Calculated properties

Co₃GaAl₂ (P4/mmm), (110) surface plane, film thickness 4.0 Å / PBEsol+SOC / density of states within about 0.2 eV of the Fermi level: 1.469 states/eV per atom / largest spin moment on one atom: 0.715 μB / largest orbital moment on one atom, in size: 0.098 μB